With r2SCAN, we obtain for LuGeO3Cl in No. 12 an electron mass (at 9° from a) of 0.43 m_e, an electron mass (along b) of 0.47 m_e and an electron mass (at 9° from the normal to the ab plane) of 0.70 m_e. Calculations on HoICl2 in No. 12 with r²SCAN+rVV10 yield an electron mass (along [101]) of 0.68 m_e, an electron mass (along b) of 0.73 m_e and an electron mass (at 3° from [10−1]) of 2.2 m_e. With r²SCAN+rVV10, we obtain for RbLa2Br7 in No. 65 an electron mass (along c) of 28 m_e. With r²SCAN+rVV10, we obtain for Rb2CuBr2Cl2 in Cmce an electron mass (along b) of 3.3 m_e and an electron mass (along c) of 3.3 m_e. With r2SCAN, we obtain for NaBa3RuO6 in No. 167 an electron mass (in the ab plane) of 12 m_e and an electron mass (along c) of 16 m_e. With r2SCAN, we obtain for CaInGaO4 in No. 63 an electron mass (along c) of 0.25 m_e, an electron mass (along b) of 0.33 m_e and an electron mass (along a) of 0.38 m_e. Calculations on LiLuCl4 in No. 13 with r²SCAN+rVV10 yield an electron mass (at 3° from c) of 0.90 m_e, an electron mass (along b) of 2.0 m_e and an electron mass (at 3° from the normal to the bc plane) of 3.6 m_e. Calculations on CdAl2Br8 in No. 12 with r²SCAN+rVV10 yield an electron mass (at 12° from a) of 0.50 m_e, an electron mass (along b) of 0.77 m_e and an electron mass (at 12° from the normal to the ab plane) of 0.80 m_e. Calculations on C11H9Cl2NO5 in No. 2 with r²SCAN+rVV10 yield an electron mass (at 8° from the normal to the bc plane) of 19 m_e. Calculations on CaMn(HAsO4)2·2H2O in P-1 with r²SCAN+U+rVV10 yield an electron mass (at 8° from [1−10]) of 0.48 m_e, an electron mass (at 13° from [11−1]) of 0.49 m_e and an electron mass (at 18° from [101]) of 0.53 m_e. Calculations on AcOBr in No. 129 with r2SCAN yield an electron mass (in the ab plane) of 0.43 m_e and an electron mass (along c) of 0.82 m_e. Calculations on Al2S3 in Fddd with r2SCAN yield an electron mass (along a) of 0.45 m_e, an electron mass (along b) of 0.45 m_e and an electron mass (along c) of 1.1 m_e. With r2SCAN, we obtain for Ca3GaN3 in No. 14 an electron mass (at 26° from [101]) of 0.34 m_e and an electron mass (across that direction) of 0.31 m_e. Calculations on RbPa2Br8 in No. 2 with r²SCAN+rVV10 yield an electron mass (at 10° from the normal to the bc plane) of 1.1 m_e and an electron mass (along b) of 5.5 m_e. Calculations on KSb2(PO4)(SO4)2 in No. 2 with r2SCAN yield an electron mass (at 15° from a) of 0.71 m_e, an electron mass (at 18° from [1−11]) of 3.8 m_e and an electron mass (at 10° from [1−1−1]) of 14 m_e. With r²SCAN+rVV10, we obtain for Rb3CePu2S6 in No. 12 an electron mass (along b) of 8.5 m_e and an electron mass (along a) of 13 m_e.